Computed values

## near-interface Si dangling bond backed by three Si, HfO₂ on Si(001), 0.6 Å into the Si from interface 1, the upper (001) face of Si against HfO2, total charge 0, reaction: Si• + H2O → Si-OH + H
r2SCAN+rVV10 results
remark: one path at one site in one model; the released atom ends up bonded, not free; an end point may not be fully relaxed; not checked against measurements
E_IS relative to neutral DB + H₂O(g): -0.48 eV
relative energy of the final state (zero: separated neutral dangling bond and H₂O gas molecule): -0.20 eV

## intermetallic Y₃Au₂ in P4/mbm, r2SCAN structure
HSE06 + Boltzmann transport with a constant mean free path results
remark: not checked against measurements
orbital magnetoresistance with the field perpendicular to the current (three-axis average, field × mean free path = 100 T nm): 3.7 %
orbital magnetoresistance with the field perpendicular to the current (three-axis average, field × mean free path = 1000 T nm): 70 %
orbital Δρ_∥/ρ_0 averaged over three axes at Bℓ = 100 T·nm: 1.8 %
orbital Δρ_∥/ρ_0 averaged over three axes at Bℓ = 1000 T·nm: 36 %

## TiN (titanium nitride) in Fm3̄m, Co impurity, rich limits set by the pure elements or spontaneous vacancies, ignoring other compounds
PBEsol on r2SCAN geometries results
remark: the same calculation in r2SCAN missed its lab check
activation energy for Ti-vacancy-mediated diffusion at equilibrium under Ti-rich conditions, referenced to the most stable site: 5.93 eV
equilibrium E_a for N-vacancy-assisted diffusion from the ground-state site, Ti-rich: 2.51 eV
equilibrium E_a for Ti-vacancy-assisted diffusion from the ground-state site, N-rich: 3.07 eV
activation energy for N-vacancy-mediated diffusion at equilibrium under N-rich conditions, referenced to the most stable site: 9.81 eV

## amorphous TiO2 with 4.1 OH per nm², dicarbonyl(cyclopentadienyl)(ethyl)ruthenium adsorbed, 1.46 nm² cell
rev-vdW-DF2//r2SCAN+rVV10 results
remark: not checked against measurements; one patch of a glass that a learned potential made
molecular ΔE_ads (negative for binding): -0.82 eV